Calculated properties

MoFe2 Laves phase (P63/mmc) / r2SCAN / shear modulus: 107 GPa / Young's modulus: 273 GPa
rhombohedral Cu2Cd3P10 (R3m) / r2SCAN+rVV10 / shear modulus: 47 GPa / Young's modulus: 118 GPa
Mg4HgS5 (R3m) / r2SCAN / shear modulus: 19 GPa / Young's modulus: 52 GPa
rhombohedral Fe4AlSi3 (R3) / r2SCAN / shear modulus: 117 GPa / Young's modulus: 289 GPa
hexagonal Zr4CdC3 (P63/mmc) / r2SCAN / shear modulus: 86 GPa / Young's modulus: 215 GPa
triclinic Ca4Ti3SnSi4O20 (P-1) / r2SCAN / shear modulus: 70 GPa / Young's modulus: 178 GPa
M'-type thulium tantalate / r2SCAN+rVV10 / shear modulus: 81 GPa / Young's modulus: 209 GPa
orthorhombic ZrRhZn (Cmcm) / r2SCAN / shear modulus: 61 GPa / Young's modulus: 163 GPa
CuAu-ordered InGaP2 (P-4m2) / r2SCAN / shear modulus: 43 GPa / Young's modulus: 110 GPa
rhombohedral Y2Fe3Al (R-3m) / r2SCAN / shear modulus: 56 GPa / Young's modulus: 137 GPa
rhombohedral Hf2PSe2 (R-3m) / r2SCAN+rVV10 / shear modulus: 33 GPa / Young's modulus: 82 GPa
trigonal Y2Ag2InSn (P3m1) / r2SCAN+rVV10 / shear modulus: 39 GPa / Young's modulus: 101 GPa
Mg2InSbN4 (Pmn21) / r2SCAN / shear modulus: 64 GPa / Young's modulus: 166 GPa
Zr2TcTl (P4/mmm) / r2SCAN / shear modulus: 53 GPa / Young's modulus: 140 GPa
cubic TiRhSn (F-43m) / PBEsol / shear modulus: 25 GPa / Young's modulus: 71 GPa
cubic Cd4TeS3 (P-43m) / r2SCAN+rVV10 / shear modulus: 15 GPa / Young's modulus: 41 GPa
tetragonal LaMgGa3 (I-4m2) / r2SCAN / shear modulus: 38 GPa / Young's modulus: 96 GPa
La2CuInS5 (Pnma) / r2SCAN / shear modulus: 36 GPa / Young's modulus: 94 GPa
hexagonal Pd6BeSb2 (P-62m) / r2SCAN / shear modulus: 48 GPa / Young's modulus: 129 GPa
monoclinic strontium thiocyanate (Sr(SCN)2) (C2/c) / r2SCAN / shear modulus: 15 GPa / Young's modulus: 39 GPa
tetragonal spinel lithium zinc niobate (P4322) / r2SCAN / shear modulus: 52 GPa / Young's modulus: 138 GPa
SrLa8MgSi6O26 (P3) / r2SCAN / shear modulus: 53 GPa / Young's modulus: 139 GPa
tetragonal Ta2Ga (P42/mnm) / r2SCAN / shear modulus: 106 GPa / Young's modulus: 268 GPa
hexagonal ScCoSi (P-62m) / PBEsol / shear modulus: 88 GPa / Young's modulus: 222 GPa